Computed values

RuSi (ruthenium monosilicide) in Pm-3m, cubic, lithium diffusing interstitially
functional: DFT-r2SCAN
m_Li, lowest-energy state: 0 Bohr magnetons
ΔV_rel (ground state): 19.1 Å³
minimum Li-Si distance in the ground state: 2.10 Å
minimum Li-Ru distance in the ground state: 2.37 Å